| compound | symmetry | system | theory | remark | E_vac − EF [eV] |
|---|---|---|---|---|---|
| tetragonal Ga2Sn2Bi intermetallic | No. 127 | (100) surface plane, film thickness 8.6 Å | LDA | - | 4.50 |
| orthorhombic CaAu2Zn5 intermetallic | No. 71 | (100) surface plane, film thickness 9.5 Å | HSE06 | - | 3.73 |
| YNiCuZn | R3m | (11-20) surface, 8.3 Å film | PBEsol | - | 4.07 |
| CeGaO3 | Pnma | (001) surface, 8.1 Å film | PBEsol+SOC | - | 3.39 |
| orthorhombic La2AgCu intermetallic | No. 31 | (100) surface plane, film thickness 7.0 Å | HSE06 | - | 3.03 |
| CoPt2 | Cmcm | (001) surface, 3.8 Å film | LDA | - | 5.49 |
| hexagonal hafnium molybdenum silicide HfMoSi | No. 189 | (10-10) surface plane, film thickness 12.1 Å | TASK | - | 3.73 |
| Sc2HfCu intermetallic | - | film, in (110) orientation,, roughly 9 angstroms thick, using the ordered phase's crystallographic axes | HSE06 | - | 3.13 |
| orthorhombic Hf3TiIn intermetallic | No. 63 | (001) surface plane, film thickness 4.4 Å | GAM | - | 3.62 |
| rhombohedral indium selenide In3Se2 | No. 166 | (10-11) surface plane, film thickness 10.5 Å | HSE06 | - | 4.34 |
| orthorhombic tantalum iridium silicide TaIrSi | No. 62 | (001) surface plane, film thickness 10.9 Å | LDA | - | 4.75 |
| cubic La2NiGa6 intermetallic | No. 225 | (110) surface plane, film thickness 12.5 Å | v2-sregTM | - | 3.95 |
| tetragonal TiAgAl2 intermetallic | No. 119 | (100) surface plane, film thickness 7.8 Å | r²SCAN+SOC | - | 4.20 |
| tetragonal MnCo5 intermetallic | No. 123 | (101) surface plane, film thickness 11.9 Å | HSE06 | doubtful | 4.31 |
| tetragonal ruthenium iridium silicide Ru2IrSi3 | No. 123 | (101) surface plane, film thickness 5.6 Å | HSE06 | - | 4.43 |
| rhombohedral Sc4Au2CuGa intermetallic | No. 166 | (11-20) surface plane, film thickness 4.7 Å | PBEsol | - | 3.74 |